DFT results

Nb$_2$SrSi$_2$C (P4/mmm); MACE-MPA-0 (machine-learned potential); formation energy from the elements -0.45 eV atom⁻¹
LiZrPtGa (F-43m); r2SCAN meta-GGA; formation energy from the elements -0.94 eV atom⁻¹
InScS$_2$ (P6$_3$/mmc); GGA-PBEsol; formation energy from the elements -1.36 eV atom⁻¹
NbWB2 (Pmc21); SG4; formation energy from the elements -0.68 eV atom⁻¹
Ni$_3$Ta$_8$C (P422); r2SCAN+rVV10; formation energy from the elements -0.20 eV atom⁻¹
Cu$_2$ZnBaP$_2$ (P-3m1); HSE06 hybrid DFT; formation energy from the elements -0.51 eV atom⁻¹
AuV$_2$C (R3m); r2SCAN+SOC; formation energy from the elements -0.46 eV atom⁻¹
Al$_2$RhRu$_2$Nb (P4mm); r2SCAN meta-GGA; formation energy from the elements -0.73 eV atom⁻¹
ScZnGa5 (P4/mmm); SevenNet-0 (machine-learned potential); formation energy from the elements -0.26 eV atom⁻¹
YAu5 (F-43m); HSE06 hybrid DFT; formation energy from the elements -0.46 eV atom⁻¹
WY$_6$O$_{12}$ (R-3); BLYP (remark: doubtful: it includes the strain energy of another functional's geometry); formation energy from the elements -3.54 eV atom⁻¹; vs measured: formation enthalpy -6694 kJ/mol, or -3.6515 eV/atom
MgAsSe$_3$ (R-3); mBEEF (remark: doubtful: it includes the strain energy of another functional's geometry); formation energy from the elements -0.58 eV atom⁻¹
BiBaBO$_4$ (C2/m); DFT-LDA (remark: doubtful: it includes the strain energy of another functional's geometry); formation energy from the elements -2.52 eV atom⁻¹
InAlSn2 (P4/mmm); DFT-LDA; formation energy from the elements 0.06 eV atom⁻¹
CuPtMo$_2$ (Pmm2); DFT-LDA (remark: doubtful: it includes the strain energy of another functional's geometry); formation energy from the elements -0.07 eV atom⁻¹
CaNb2Ru3 (P4/mmm); r2SCAN meta-GGA; formation energy from the elements -0.24 eV atom⁻¹